Calculated properties

1. SiOCH model surface of methylated a-SiO₂ (2.8 Si-CH₃/nm², 1.4 OH/nm²), reaction O-H* + Ru(EtCp)2 → O-Ru(EtCp)* + EtCpH (Ru(EtCp)2 = bis(ethylcyclopentadienyl)ruthenium) at a full inhibitor layer of HCOOH (bound by HCOOH + OH* → CHO2* + H2O; 1.4 per nm²), less one molecule per cell,, 1.45 nm² cell, gas at 10 Pa: transition-state theory on r2SCAN+rVV10 (remark: not checked against measurements; one patch of a glass that a learned potential made; the slab may have a lower form; with estimated vibrations) Arrhenius activation energy referenced to the adsorbed state at 250 °C 2.37 eV, log10 of the first-order pre-exponential factor for reaction of the adsorbed species in s⁻¹ at 250 °C 13.2, log10 of the forward rate constant from the adsorbed state (s⁻¹) at 250 °C -9.6, log10 of the backward rate constant (s⁻¹) at 250 °C 7.7, Arrhenius activation energy for product desorption into the gas phase at 250 °C 1.33 eV, log10 of the product desorption prefactor in s⁻¹ (250 °C) 19.2
2. a-Al₂O₃ with 7.2 OH groups per nm² after chemisorption of Ru(PhEt)(Et-chd) at a surface O-H site to form O-Ru(PhEt)(Et-chd·H)*, reaction Ru(PhEt)(Et-chd·H)* + H2 → Ru(Et-chd·H)(H2)* + PhEt (with further changes of bonds), 1.11 nm² cell, gas at 10 Pa: transition-state theory on ωB97M-V//r2SCAN+rVV10 (remark: not checked against measurements; a higher saddle may lie on the way; a lower path may exist; one patch of a glass that a learned potential made; the slab has a lower form) Arrhenius activation energy referenced to the adsorbed state at 250 °C 0.46 eV, log10 of the forward rate constant from the adsorbed state (s⁻¹) at 250 °C 7.2, log10 of the reaction probability per surface collision at 250 °C -5.3
3. bare Cu(100), reaction Hf(NEtMe)4 → Hf(NEtMe)3* + NEtMe* (Hf(NEtMe)4 = tetrakis(ethylmethylamido)hafnium), 1.01 nm² cell, gas at 10 Pa: transition-state theory on rev-vdW-DF2//r2SCAN+rVV10 (remark: this method missed its lab check on sticking probabilities; crowded by its periodic images) Arrhenius activation energy referenced to the adsorbed state at 250 °C 0.52 eV, log10 of the forward rate constant from the adsorbed state (s⁻¹) at 250 °C 7.4, log10 of the backward rate constant (s⁻¹) at 250 °C 3.9, log10 of the forward rate per site in s⁻¹ at 250 °C, ignoring the reverse reaction 3.1
4. bare TiN(100) slab, reaction Ru(dmbd)(CO)3 → Ru(dmbd)(CO)2* + CO* (Ru(dmbd)(CO)3 = tricarbonyl(2,3-dimethylbutadiene)ruthenium) at a full inhibitor layer of acetylacetone (enol) (bound by Hacac → C5H7O2* + ½ H2; 3.4 per nm²), 1.78 nm² cell, gas at 10 Pa: transition-state theory on r2SCAN+rVV10 (remark: not checked against measurements; from a constrained structure, not a true saddle; its electronic state is in doubt; with estimated vibrations) Arrhenius activation energy referenced to the adsorbed state at 250 °C 3.62 eV, log10 of the first-order pre-exponential factor for reaction of the adsorbed species in s⁻¹ at 250 °C 11.8, log10 of the forward rate constant from the adsorbed state (s⁻¹) at 250 °C -23.1